Calculated properties

At the HSE06 level, Pd on C's site in C (Fd-3m) (charge -1, 3 unpaired electrons) (remark: its small supercell probably lowers the symmetry; from a small supercell, whose images affect the defect strongly) shows a distance between Pd and its 4 nearest C neighbours of 1.86 Å and a Pd–C stretching force constant for the 4 nearest C neighbors of 26.6 eV/Å².